Computed values

## FeAlSi2 (Cmcm)
DFT-PBEsol results
volume per atom: 12.8 Å³/atom

## Mg2Zr3TiC2 (R3m), (0001) surface, slab: large
RPBE results
H adsorption energy (RPBE): -1.24 eV
DFT-RPBE OH adsorption energy: -2.471 eV
ΔE_H* − ΔE_OH* from RPBE: 1.23 eV

## Tb2Cd7 (P-3m1), (0001) slab
DFT-r2SCAN results
remark: on (0001), next to Cd and Tb
final-state energy for H2O dissociation onto adjacent sites (r2SCAN): -0.33 eV

## ScRhSi2 (Pnma), (0 1 1) slab
DFT-r2SCAN results
work function Φ: 3.29 eV